At the r2SCAN level, Sr2CrRuO6 [Cmc2_1] shows a maximum local magnetic moment of 2.03 μ_B and a magnetic polarization J of 0.00 T. According to derived from the RPA on formation and cohesion (on PBEsol's orbitals), cubic strontium zirconate [Pm-3m] has a ΔE_f per O atom (RPA) of -5.80 eV. At the r2SCAN level, Tb6OsPt [I222] shows a mass density of 10.54 g/cm³, a signed distance to the hull of all other phases (positive above) of 50 meV/atom and a N(E_F) of 0.48 per eV per atom. At the r2SCAN+U level, CaTi2O4 [I41/a] shows a net magnetization of 0.00 Bohr magnetons per atom. At the an independent-particle absorption spectrum (r2SCAN+rVV10, shifted to HSE06's gap) level, Cs2KAuF6 [P4/mmm] (gap: HSE06, wavelength: 589, thickness: 500) shows a theoretical energy of the absorption threshold above the fundamental gap of 4.34 eV, an optical absorption coefficient α at 589 nm of 0.00 per μm, a photovoltaic efficiency limit for an absorber thickness of 500 nm of 2.8 %, a refractive index at a wavelength of 589 nm of 1.58 and a Δn at 589 nm of 0.101. At the r2SCAN+rVV10 level, Cs2AuBi [Pmma] shows a heat of formation of -0.42 eV/atom. According to r2SCAN, KVOF3 [Cmc2_1] has a maximum local magnetic moment of 0.71 μ_B, a magnetic polarization J of 0.00 T and a lowest energy among non-FM spin configurations, referenced to FM of -8 meV per magnetic atom. At the HSE06 level, Rb2PdI5 [P4/mmm] shows a theoretical E_g of 0.32 eV. According to r2SCAN, TlIF6 [R3] has a mass density of 5.13 g/cm³, a signed distance to the hull of all other phases (positive above) of 45 meV/atom and an E_coh of 2.80 eV/atom. At the PBEsol+DMFT at 600 K with a fixed double counting, paramagnetic level, Ni2In-type MnPtGa (double counting: fixed, kelvin: 600) shows an E_g (DMFT, paramagnetic) of 0.0 eV, a largest long-time local moment (z component, paramagnetic DMFT) of 3.7 μ_B and a maximum root-mean-square z component of the instantaneous local moment in DMFT of 3.86 μ_B. According to HSE06, KVO2 [I-42d] has a theoretical E_g of 1.87 eV. At the r2SCAN+U level, CoWF6 [R-3] shows a mass density of 5.59 g/cm³ and a signed distance to the hull of all other phases (positive above) of -34 meV/atom.